| compound | system | functional | remark | result |
|---|---|---|---|---|
| SiO₂(101) (α-cristobalite, 4.9 single silanols/nm²) | reaction O-Si(NMe2)3* + H2O → O-Si(NMe2)2(OH)* + HNMe2 (co-reactant's ligand exchange; following O-H* + Si(NMe2)4 → O-Si(NMe2)3* + HNMe2; the grafted Si is bonded to one O of the surface), cell area 1.63 nm² | HSE06-D3(BJ)//r2SCAN+rVV10 | not checked against measurements | E(pre-reaction complex) − E(surface) − E(gas-phase reactant) -0.70 eV; overall reaction energy ΔE (isolated reactants → isolated products) -0.40 eV; reaction energy from separated reactants to separated products at the most favorable site found -0.58 eV; energy change on going from infinitely separated reactants to surface-bound products, before any desorb -0.82 eV; ΔE for desorption of the volatile product 0.42 eV |
| uncovered Ge(100)-p(2×2) with buckled surface dimers | reaction SiH3(NiPr2) → SiH3* + NiPr2* (dissociative adsorption), 1.28 nm² supercell | r2SCAN+rVV10 | not checked against measurements | adsorption energy before reaction, E(adsorbed) − E(separated) -0.96 eV; energy of the product relative to the separated reactants -1.09 eV; reaction energy relative to the separated reactants, product at the best site found -1.54 eV |